r2SCAN+rVV10 shifted to the HSE06 gap run on C₁₆H₁₈N₂Zn (P1̄, no. 2) finished: refractive index at 589 nm (at 38° from a) = 1.65, refractive index at 589 nm (at 29° from b) = 2.02, refractive index at 589 nm (at 13° from c) = 2.06
r2SCAN shifted to the HSE06 gap run on SrMgSF2 (P4mm) finished: refractive index at 589 nm (across c) = 1.82, refractive index at 589 nm (along c) = 1.77
r2SCAN+rVV10 shifted to the HSE06 gap run on C₂₄H₃₂Cl₄N₈O₂Pt (P1̄, no. 2) finished: refractive index at 589 nm (at 25° from a) = 1.77, refractive index at 589 nm (at 32° from b) = 1.82, refractive index at 589 nm (nearly perpendicular to the ab plane) = 1.98
r2SCAN+rVV10 shifted to the HSE06 gap run on Mg₂HgSe₃ (Cc, no. 9) finished: refractive index at 589 nm (along b) = 2.59, refractive index at 589 nm (at 10° from a) = 2.60, refractive index at 589 nm (at 30° from c) = 2.66
r2SCAN shifted to the HSE06 gap with spin–orbit coupling run on LiTlZnBr4 (P21/m) finished: refractive index at 589 nm (along b) = 1.97, refractive index at 589 nm (at 5° from a) = 2.01, refractive index at 589 nm (nearly perpendicular to the ab plane) = 2.06
r2SCAN+rVV10 shifted to the HSE06 gap run on C₁₆H₂₄Cl₂N₂O₄ (P1̄, no. 2) finished: refractive index at 589 nm (at 40° from c) = 1.60, refractive index at 589 nm (at 49° from a) = 1.79, refractive index at 589 nm (at 33° from b) = 2.09
r2SCAN shifted to the HSE06 gap with spin–orbit coupling run on PbLa₂Cl₈ (C2/m, no. 12) finished: refractive index at 589 nm (at 31° from a) = 2.03, refractive index at 589 nm (at 13° from c) = 2.11, refractive index at 589 nm (along b) = 2.11
r2SCAN shifted to the HSE06 gap run on RbPt₃AlO₈ (Cm, no. 8) finished: refractive index at 589 nm (at 4° from c) = 2.37, refractive index at 589 nm (nearly perpendicular to the bc plane) = 2.56, refractive index at 589 nm (along b) = 2.58
r2SCAN+rVV10 shifted to the HSE06 gap run on C22H46N6S2 (P-1) finished: refractive index at 589 nm (at 54° from b) = 1.62, refractive index at 589 nm (at 47° from c) = 1.71, refractive index at 589 nm (at 36° from b) = 1.75
r2SCAN+rVV10 shifted to the HSE06 gap run on C₁₁H₁₆N₂O₃ (P1̄, no. 2) finished: refractive index at 589 nm (at 43° from c) = 1.56, refractive index at 589 nm (at 36° from b) = 1.72, refractive index at 589 nm (at 46° from a) = 1.73
r2SCAN+rVV10 shifted to the HSE06 gap run on CsZnCrSe₃ (P2₁/m, no. 11) finished: refractive index at 589 nm (at 19° from a) = 2.68, refractive index at 589 nm (at 43° from c) = 3.23, refractive index at 589 nm (along b) = 3.41
r2SCAN+rVV10 shifted to the HSE06 gap run on Ca2PbSnTe4 (I4/mmm) finished: refractive index at 589 nm (across c) = 5.00, refractive index at 589 nm (along c) = 4.39
r2SCAN+U shifted to the HSE06 gap run on CeAl₂CmO₆ (Imm2, no. 44) finished: refractive index at 589 nm (along a) = 2.02, refractive index at 589 nm (along b) = 2.01, refractive index at 589 nm (along c) = 2.04
r2SCAN shifted to the HSE06 gap run on K₂SrOsO₆ (I4/m, no. 87) finished: refractive index at 589 nm (across c) = 2.50, refractive index at 589 nm (along c) = 2.48
r2SCAN shifted to the HSE06 gap run on ScTiTaO6 (P42nm) finished: refractive index at 589 nm (across c) = 2.25, refractive index at 589 nm (along c) = 2.37
r2SCAN+rVV10 shifted to the HSE06 gap run on C₁₀H₁₄Cl₃NO₅ (P2₁, no. 4) finished: refractive index at 589 nm (at 4° from c) = 1.61, refractive index at 589 nm (nearly perpendicular to the bc plane) = 1.70, refractive index at 589 nm (along b) = 1.72
r2SCAN shifted to the HSE06 gap run on Nd₃AgSiS₇ (P6₃, no. 173) finished: refractive index at 589 nm (across c) = 2.73, refractive index at 589 nm (along c) = 2.67
r2SCAN shifted to the HSE06 gap run on HfH₂Te (R3m, no. 160) finished: refractive index at 589 nm (across c) = 3.54, refractive index at 589 nm (along c) = 4.44
r2SCAN+rVV10 shifted to the HSE06 gap run on Tl₂PaSb₂Se₆ (C2/m, no. 12) finished: refractive index at 589 nm (at 40° from c) = 3.18, refractive index at 589 nm (at 3° from b) = 3.40, refractive index at 589 nm (at 23° from a) = 3.53
r2SCAN shifted to the HSE06 gap run on Rb2TiW3O12 (C2) finished: refractive index at 589 nm (along b) = 2.10, refractive index at 589 nm (at 52° from c) = 2.16, refractive index at 589 nm (at 19° from a) = 2.24
r2SCAN+rVV10 shifted to the HSE06 gap run on C₁₀H₂₀Br₂GeS₄ (P2/c, no. 13) finished: refractive index at 589 nm (along b) = 1.85, refractive index at 589 nm (at 11° from c) = 1.88, refractive index at 589 nm (at 33° from a) = 1.98
r2SCAN shifted to the HSE06 gap run on RuPS (P21/c) finished: refractive index at 589 nm (along b) = 4.17, refractive index at 589 nm (at 34° from a) = 4.78, refractive index at 589 nm (at 55° from c) = 5.00
r2SCAN shifted to the HSE06 gap run on RaCa₂In₆O₁₂ (P6̄, no. 174) finished: refractive index at 589 nm (across c) = 2.03, refractive index at 589 nm (along c) = 2.06
r2SCAN+U shifted to the HSE06 gap run on CoFeF4 (P21/c) finished: refractive index at 589 nm (along b) = 1.55, refractive index at 589 nm (at 32° from a) = 1.56, refractive index at 589 nm (at 53° from c) = 1.56
r2SCAN shifted to the HSE06 gap run on Sr2BiGaO5 (Cmc21) finished: refractive index at 589 nm (along a) = 2.18, refractive index at 589 nm (along b) = 2.14, refractive index at 589 nm (along c) = 2.11
r2SCAN+U shifted to the HSE06 gap run on NiMn2Fe3(PO4)6 (P1) finished: refractive index at 589 nm (at 17° from c) = 1.67, refractive index at 589 nm (at 20° from a) = 2.07, refractive index at 589 nm (at 24° from b) = 2.53
r2SCAN+rVV10 shifted to the HSE06 gap run on CsNd₂CuSe₄ (Cmcm, no. 63) finished: refractive index at 589 nm (along a) = 2.76, refractive index at 589 nm (along b) = 2.62, refractive index at 589 nm (along c) = 2.86
r2SCAN+rVV10 shifted to the HSE06 gap run on YScSe₃ (R3c, no. 161) finished: refractive index at 589 nm (across c) = 2.97, refractive index at 589 nm (along c) = 3.00
r2SCAN shifted to the HSE06 gap run on TiSn₇O₁₆ (Immm, no. 71) finished: refractive index at 589 nm (along a) = 2.02, refractive index at 589 nm (along b) = 2.00, refractive index at 589 nm (along c) = 2.11
r2SCAN+rVV10 shifted to the HSE06 gap run on scandium triiodide (R3̄, no. 148) finished: refractive index at 589 nm (across c) = 2.43, refractive index at 589 nm (along c) = 2.34
r2SCAN shifted to the HSE06 gap run on BYF (P4/mmm, no. 123) finished: refractive index at 589 nm (across c) = 1.48, refractive index at 589 nm (along c) = 1.49; vs experiment: BaY2F8 (monoclinic, C2/m): refractive index = 1.51 (at 1000 nm, average over directions)
r2SCAN+rVV10 shifted to the HSE06 gap run on CsLiTlBr3 (P21/m) finished: refractive index at 589 nm (at 7° from a) = 1.79, refractive index at 589 nm (along b) = 1.82, refractive index at 589 nm (nearly perpendicular to the ab plane) = 1.84